PbOsBr<sub>6</sub> (C2/c)
functional: r2SCAN+rVV10
E<sub>f</sub>: -0.5 eV/atom

BaNi<sub>2</sub>Zn (R-3m)
functional: DFT (r2SCAN)
E<sub>f</sub>: -0.1 eV/atom

MnCu<sub>2</sub>Au<sub>2</sub> (C2/m)
functional: DFT (r2SCAN)
E<sub>f</sub>: -0.1 eV/atom

TiVMo<sub>3</sub> (Cmcm)
functional: DFT (r2SCAN)
E<sub>f</sub>: -0.1 eV/atom

In<sub>2</sub>BiTe (Cmcm)
functional: r2SCAN+rVV10
E<sub>f</sub>: -0.2 eV/atom

Sr2AgP (Cmcm)
functional: r2SCAN+rVV10
E<sub>f</sub>: -0.7 eV/atom

Ba<sub>4</sub>AgSn<sub>3</sub>O<sub>12</sub> (Im-3m)
functional: DFT (r2SCAN)
E<sub>f</sub>: -2.1 eV/atom

La<sub>3</sub>Ir<sub>4</sub>Al<sub>7</sub> (C2/m)
functional: DFT (r2SCAN)
E<sub>f</sub>: -0.8 eV/atom

Ca<sub>3</sub>TiTa<sub>3</sub>N<sub>8</sub> (R-3m)
functional: DFT (r2SCAN)
E<sub>f</sub>: -1.5 eV/atom

Sc5Zr (Amm2)
functional: DFT (r2SCAN)
E<sub>f</sub>: 0.0 eV/atom

La<sub>3</sub>BiNSe (P2<sub>1</sub>/m)
functional: r2SCAN+rVV10
E<sub>f</sub>: -1.7 eV/atom

Cd<sub>2</sub>ZrF<sub>8</sub>·6H<sub>2</sub>O (C2/c)
functional: r2SCAN+rVV10
E<sub>f</sub>: -1.9 eV/atom